Calculations on Sc2NbZn in P4/mmm with mBEEF yield an average DOS within approximately ±0.2 eV of the Fermi level of 0.806 states/eV per atom and an average Fermi velocity of 3.205 10⁵ m/s.

Calculations on LaPtNiGa in R3m with r²SCAN yield an average DOS within approximately ±0.2 eV of the Fermi level of 0.599 states/eV per atom, an average Fermi velocity of 4.771 10⁵ m/s, an orientationally averaged unscreened plasma frequency of 5.080 eV, a ħω_p,ab of 5.579 eV, a free-carrier plasma energy in the c direction of 3.894 eV and a ⟨ρλ⟩ (orientational average) of 11.35 10⁻¹⁶ Ω m².